First-principles data

Within DFT-PBE, a (100)-oriented surface of ordered Sc$_{0.6}$Al$_{0.4}$N (C2/m) (thickness t = 6.9 Å) is found to have a surface formation energy of 1.70 J m⁻².
The (100) surface of Bi2O2Se (I4/mmm) (7.7 Å film) was studied in DFT-PBEsol, where its surface formation energy equals 0.57 J m⁻².
Within DFT-r2SCAN, a (110)-oriented surface of zinc-blende FeN (F-43m) (thickness t = 10.5 Å) (remark: doubtful: it includes the strain energy of another functional's geometry) is found to have a surface formation energy of 1.86 J m⁻².
Within DFT (LDA), the (11-20) surface of TiMoN2 (P-6m2) (8.6 Å film) is found to have a surface formation energy of 2.62 J m⁻².
Within DFT (LDA), a (010)-oriented surface of AlBN$_{2}$ (Pmc2$_{1}$) (thickness t = 5.0 Å) (remark: doubtful: it includes the strain energy of another functional's geometry) is found to have a surface formation energy of 2.97 J m⁻².
Within DFT-PBE, a (11-20)-oriented surface of ordered Ge$_{2.5}$Si$_{0.5}$C (P3m1) (thickness t = 5.4 Å) (remark: doubtful: it includes the strain energy of another functional's geometry) is found to have a surface formation energy of 0.61 J m⁻².
Within DFT-r2SCAN, a (10-11)-oriented surface of CaZn$_{2}$Sb$_{2}$ (P-3m1) (thickness t = 6.9 Å) (remark: doubtful: it includes the strain energy of another functional's geometry) is found to have a surface formation energy of 0.35 J m⁻².
A (11-20)-oriented surface of Ga$_{5}$PAs$_{2}$Sb$_{2}$ (R3m) (thickness t = 6.2 Å) was studied in DFT-PBEsol, where its surface formation energy equals 0.62 J m⁻².
The (110) surface of Si2N2O (Cmc21) (4.7 Å film) was studied in PBE+D3(BJ) (remark: doubtful: it includes the strain energy of another functional's geometry), where its surface formation energy equals 2.01 J m⁻².
Within LAK, a (10-10)-oriented surface of wurtzite AlP (P6$_{3}$mc) (thickness t = 10.1 Å) (remark: doubtful: it includes the strain energy of another functional's geometry) is found to have a surface formation energy of 0.97 J m⁻².
Within PET-OMat-S (machine-learned potential), the (010) surface of TiTaSi4 (Amm2) (3.5 Å film) is found to have a surface formation energy of 1.94 J m⁻².
A (100)-oriented surface of Ni$_{2}$GeNb (Pmmn) (thickness t = 8.0 Å) was studied in DFT-PBE, where its surface formation energy equals 1.87 J m⁻².